First-principles data

Within DFT-HSE06, the Nb6Cr7(10-11) surface [R-3m] (film 8.3 angstroms in thickness) is found to have a near-Fermi-level density of states (DOS, window half-width ≈ 0.2 eV) of 0.720 states/eV per atom. Within PBEsol+DMFT, a vanadium substitutional on iridium in CaIrO3 [P6_322] (1 of 6 replaced) is found to have a maximum dynamically screened moment of a d shell in the paramagnetic state of 0.083 μ_B and an instantaneous d-shell moment (maximum over sites) of 1.525 μ_B. the Al2PAs(110) surface [I-42d] (film 7.9 angstroms in thickness) was studied in r2SCAN+D3(BJ)-ATM, where its theoretical minimum direct band gap equals 1.883 eV. The (001) surface of Rb2CdO2 [Pbcn] (6.3 Å film) was studied in DFT-PBEsol, where its ionization potential equals 2.21 eV. Within r2SCAN+SOC, the WPd3Cu2(110) surface [P4/mmm] (film 5.9 angstroms in thickness) is found to have a near-Fermi-level density of states (DOS, window half-width ≈ 0.2 eV) of 0.549 states/eV per atom. An oxygen substitutional on fluorine in Cs4HF3 [Pm-3m] (1 of 12 replaced) was studied in DD-RSH-CAM (remark: doubtful), where its theoretical largest gap near EF equals 4.641 eV. Within DFT-PBEsol, the ZnVO3(100) surface [Pnma] (film 5.1 angstroms in thickness) is found to have a magnetic moment of 0.20 μ_B/atom. Within DFT-r2SCAN, the Ti2TaCo3(001) surface [Imma] (film 11.8 angstroms in thickness) is found to have an average nearest-neighbor distance ⟨dNN⟩ of 2.483 Å, a height difference between the highest and lowest nuclei in the film of 10.24 Å and a shortest interatomic distance of 2.362 Å.